Simulation summary

At the B2GP-PLYP-D3(BJ)//ωB97X-D3(BJ) level, the gas-phase dissociation BCl2(OiPr) → BCl(OiPr) + Cl (remark: not checked against measurements) shows a 0 K bond dissociation energy of 5.07 eV.
At the ωB97M-V//ωB97X-D3(BJ) level, the gas-phase dissociation GeMe3(SiH3) → GeMe3 + SiH3 (remark: not checked against measurements) shows a 0 K bond dissociation energy of 3.15 eV.